Simulation summary

DFT-LDA run on CaPtSi₃ (I4mm, tetragonal), scandium substituting for calcium (Sc_{Ca}), substituted fraction x = 1/5 (remark: doubtful: it includes the strain energy of another functional's geometry) finished: energy of substitution = 0.59 eV
PBE+D3(BJ) run on Pt₂SSe₃ (P3m1, trigonal) finished: unit cell dimension a = 3.724 Å, cell length c = 19.08 Å
MACE-MPA-0+D3(BJ) (machine-learned potential) run on Mg₂HgZn₃O₆ (C2, monoclinic) finished: transverse elastic wave velocity in the polycrystal = 2.379 km s⁻¹, Θ_D (elastic) = 341.0 K
PBE+D3 run on Al₃PAs₂(112̄0) surface (P3m1, trigonal), 6.0 Å thin film finished: ionization energy = 5.24 eV